Computed values

- Cd2ZnSe3 (Imm2), Se vacancy, site 2b at 0 0.5 0.72, in the growth that favours it most: r2SCAN+rVV10 with HSE06 band edges formation energy (charge +2, Fermi level at VBM) -0.21 eV, formation energy (charge +1, Fermi level at VBM) 1.22 eV, formation energy (charge 0, Fermi level at VBM) 1.86 eV, formation energy (charge -1, Fermi level at VBM) 3.91 eV, formation energy (charge -2, Fermi level at VBM) 5.76 eV
- TiAl3-type Pd3In (No. 139), (1 0 1) facet, Pd-terminated, with Pd and In beneath and, on the other side, Pd-terminated, with In beneath: DFT (r2SCAN) averaged surface energy E_surf 1.61 J/m², directionally averaged mean tensile surface stress f 1.3 N/m
- orthorhombic La2Pd3Al5 (No. 72), (0 1 0) facet, Al-terminated, with LaPd beneath: DFT (r2SCAN) work function φ 3.83 eV
- Sb2S3 (P21/m), (101) surface, ending in S over Sb, from the bulk band edges: r2SCAN+rVV10 ionization potential 5.21 eV